Computed values

rhombohedral Hf2Zr2N3 (hafnium zirconium nitride) (R3m), C_N center (next to 6 Hf), 1 out of 12 by PBEsol → substitution energy 1.80 eV
monoclinic Mo4S3Se4Te (Pm), P_Se center (site 4 of 4), 1 out of 8 by PBE+rVV10L (remark: doubtful: it includes the strain energy of another functional's geometry) → substitution energy 1.18 eV
cubic intermetallic YPtBi (F-43m), Ag_Bi center, 1 out of 8 by SCAN (remark: doubtful: it includes the strain energy of another functional's geometry) → substitution energy 2.07 eV
W2MoN3 (P-6m2), Sb substituting for W, 1 in 8 by PBEsol → substitution energy 0.79 eV
trigonal Mo2Se3Te (P3m1), Bi_Se center (site 3 of 3), -1.5% biaxial strain in the (0001) plane, 1/12 doping by LDA (remark: doubtful: it includes the strain energy of another functional's geometry) → substitution energy 2.15 eV
hexagonal intermetallic Co3Ru (P6_3/mmc), Fe_Ru center, 1 out of 6 by SevenNet-l3i5 (machine-learned potential) → substitution energy -0.03 eV
Bi2K (I41/amd), Rb-on-K substitution, doped at 1 in 8, biaxially strained by +3.6% in the (001) plane by RPBE (remark: doubtful: it includes the strain energy of another functional's geometry) → substitution energy -0.05 eV
orthorhombic MgSiN2, S_N center (site 1 of 2), 1 out of 16 by PBE (remark: doubtful: it includes the strain energy of another functional's geometry) → substitution energy 3.69 eV
tetragonal intermetallic TiNbCo6 (P4/mmm), Ta_Nb center, 1 out of 4 by PBEsol → substitution energy -0.23 eV
trigonal InGaAlSb3 (indium gallium aluminum antimonide) (P3m1), Cd_In center, ε_biaxial = +1%, strain plane (0001) in the ordered-cell basis, doping level 1/4 by PBE → substitution energy 0.43 eV
trigonal TaMoN2 (tantalum molybdenum nitride) (P3), Sn_Mo center (site 2 of 3), 1 out of 9 by r2SCAN → substitution energy 3.31 eV
hexagonal W4MoN5 (tungsten molybdenum nitride) (P-6m2), O_N center (site 1 of 3), 1 out of 20 by optB88-vdW (remark: doubtful: it includes the strain energy of another functional's geometry) → substitution energy -0.07 eV
LaTaN2O (Fmmm), C substituting for N (6-fold site), 1 in 12 by PET-OMat-S (machine-learned potential) → substitution energy 3.35 eV
beta-AlF3, Cd_Al center (site 1 of 2), 1 out of 6 by PBEsol+D3(BJ) (remark: doubtful: it includes the strain energy of another functional's geometry) → substitution energy 9.11 eV
rhombohedral Si4Ge3Sn (R3m), Ga_Sn center, 1 out of 4 by r2SCAN (remark: doubtful: it includes the strain energy of another functional's geometry) → substitution energy -0.32 eV
rhombohedral In4P3As (R3m), Pb_In center (site 3 of 4), 1 out of 16 by WC (remark: doubtful: it includes the strain energy of another functional's geometry) → substitution energy 1.36 eV
cubic ZrN, Sc_Zr center, 1 out of 16 by PET-MAD-S 1.6 (machine-learned potential) → substitution energy -0.82 eV
CdAl2S4 (I41/amd), In substituting for Al, 1 in 8 by rSCAN (remark: doubtful: it includes the strain energy of another functional's geometry) → substitution energy 1.37 eV
rhombohedral Ga3AlO6 (gallium aluminum oxide) (R3), Ge_Ga center (site 1 of 3), 1 out of 12 by r2SCAN → substitution energy 3.40 eV
Hf2ZrS6 (hafnium zirconium sulfide), Sb_S center (next to 3 Hf) in a sheet, 1 out of 18 by PET-OMat-S (machine-learned potential) → substitution energy 3.07 eV
rhombohedral AlGaMgO4 (aluminum gallium magnesium oxide) (R3m), Ge_Al center, 1 out of 4 by PW91 (remark: doubtful: it includes the strain energy of another functional's geometry) → substitution energy 4.34 eV
TaPt2S4Se2 (P-3m1), I substituting for Se, 1 in 8 by PBE+D3(BJ) → substitution energy 0.73 eV
Pb5S2Se3 (C2/m), Bi substituting for Pb (next to 3 S and 3 Se), 1 in 15 by PET-OMat-S (machine-learned potential) → substitution energy 0.68 eV
tetragonal RuIrO4 (ruthenium iridium oxide) (P-42_1m), Bi_Ru center, 1 out of 4 by r2SCAN → substitution energy 1.74 eV
cubic HfSiO4 (F-43m), Ga_Si center, 1 out of 4 by RPBE → substitution energy 5.68 eV
zinc-blende AlP, Hg_Al center, 1 out of 27 by SevenNet-0 (machine-learned potential) → substitution energy 1.84 eV
monoclinic IrPt3Si4 (iridium platinum silicide) (Pm), Mn_Ir center, 1 out of 4 by PET-OMat-S (machine-learned potential) → substitution energy 0.77 eV
trigonal Hg3Zn3S5Se (P3m1), In_Zn center (site 3 of 3), 1 out of 9 by PBEsol → substitution energy 1.00 eV
trigonal In2Ga2SSe3 (P3m1), As_S center, 1 out of 4 by revPBE+D3 (remark: doubtful: it includes the strain energy of another functional's geometry) → substitution energy 1.19 eV
trigonal Ge7Si5 (P3m1), Sb_Si center (site 4 of 5), 1 out of 15 by PBE → substitution energy 0.77 eV
tetragonal intermetallic Be8Cu2MgCd (P-4m2), Pd_Cu center, 1 out of 8 by PBE (remark: doubtful) → substitution energy -1.70 eV
rhombohedral SnSb2S2Te2 (R3m), Se_Te center (3-fold site), 1 out of 8 by optB88-vdW (remark: doubtful: it includes the strain energy of another functional's geometry) → substitution energy -0.11 eV